1. Zr₅TiNbBi (Amm2): PET-OMat-S (machine-learned potential) (remark: doubtful: it relaxed to a cell whose proportions differ from the given one's by over 8%) E_form 0.0 eV/atom
2. Co₆Fe₃Al₂In (Immm): r2SCAN+rVV10 E_form -0.3 eV/atom